DFT results

[PET-MAD, by classical dynamics] KCu2NbS4 [Pma2], element: K, temperature: 800, vacancies: 2 (remark: an upper limit): base-10 logarithm of the potassium tracer diffusivity D* (or its upper bound) at 800 K and 2% vacancies on the K sublattice, by MD using a universal MLIP = -6.41 cm²/s, base-10 logarithm of the potassium ion conductivity (or its upper limit) at 800 K with 2% vacancies on the potassium sublattice from molecular dynamics using a universal machine-learning potential = -2.39 S/cm